Calculated properties

α-cristobalite SiO2(101) with a single-silanol density of 4.9 nm⁻², reaction In-O-H* + GaMe3 → In-O-GaMe2* + CH4 (next cycle's ligand exchange; following O-H* + InMe3 → O-InMe2* + CH4 and then O-InMe2* + H2O → O-InMe(OH)* + CH4 and then O-InMe(OH)* + H2O → O-In(OH)2* + CH4; the grafted In is bonded to one O and one OH of the surface), periodic cell with a 1.63 nm² cross section by r2SCAN+rVV10 (remark: the starting surface has a lower form) => E_HOMO − E_vac of the slab before the reaction step -7.62 eV, slab LUMO energy relative to vacuum before the reaction step -2.60 eV, E_HOMO (slab, vs. vacuum, after reaction, any gas product removed) -6.09 eV, energy of the slab's lowest unoccupied state relative to the vacuum level after reaction and removal of any gas-phase product -2.41 eV
free-standing HfO2 slab (parent phase: monoclinic P21/c, orientation: (001), cation layers: 6), (2×1) slab cell, clean, 1 Ba-for-Hf substitution and 1 V_O per 53 Å² surface unit cell, dopants in the surface cation plane by PBEsol on r2SCAN+rVV10 geometries (remark: the same calculation in r2SCAN+rVV10 missed its lab check; includes a lasting rearrangement of the host) => segregation energy of Ba from the film's middle, negative if favorable -3.864 eV per Ba